First-principles data

compound  space group  method  remark  ω_max(Γ) [1/cm]
Ge₆HfNi₆  P6/mmm  PET-OMat-S (machine-learned potential)  without LO-TO splitting  329
As₂BaCaCd  Cmc2₁  PBEsol  without LO-TO splitting  234
BGaMn  Cmmm  PBEsol  without LO-TO splitting  969
Cu₄Pd₇Ti  P-3m1  PBEsol  without LO-TO splitting  245
AlCuNiTi  F-43m  PBEsol  without LO-TO splitting  313
InMg₂Ru  P6₃/mmc  MACE-MPA-0 (machine-learned potential)  without LO-TO splitting  263
HgS₃Te₂Zn₄  R3m  PBEsol+D3(BJ)  without LO-TO splitting  348
La2NiAu2  C2/m  PBEsol  without LO-TO splitting  179
Ca₂MgRh₃  P6₃/mmc  MACE-MPA-0 (machine-learned potential)  without LO-TO splitting  296
Cu5GaAl2  I4/mmm  PET-OMAD-S (machine-learned potential)  without LO-TO splitting  305
Ca4Ag2ZnGa  R-3m  PBEsol  without LO-TO splitting  197
Al₄Mg₅Zn₄  I4/m  PET-OMAD-S (machine-learned potential)  without LO-TO splitting  285
LaSr₂Te₃  P-3m1  PBEsol  without LO-TO splitting  150
As₃CoMn₃Ru₂  Amm2  MACE-MPA-0 (machine-learned potential)  without LO-TO splitting  281
Ag₂Ga₉Mg₃  C2/m  MACE-MPA-0 (machine-learned potential)  without LO-TO splitting  198
As₃BiS₆  P2₁/m  PET-OMAD-S+D3(BJ) (machine-learned potential)  without LO-TO splitting  328
BaSc2As2  I4/mmm  PBEsol  without LO-TO splitting  292
BaO₆PdSb  P312  PBEsol  without LO-TO splitting  620
Hf₄InRh  P4/mmm  PET-OMat-S (machine-learned potential)  without LO-TO splitting  161
Ga₃MgPt₃  R-3  PET-OMAD-S (machine-learned potential)  without LO-TO splitting  274
LaSnZr₂  Cmcm  PBEsol  without LO-TO splitting  203
AsCdGaS  R3m  PBEsol  without LO-TO splitting  309
Co₂Ga₄Zr₃  C2/m  MACE-MPA-0 (machine-learned potential)  without LO-TO splitting  279
CrO₆OsTl  P312  PET-OMat-S (machine-learned potential)  without LO-TO splitting  727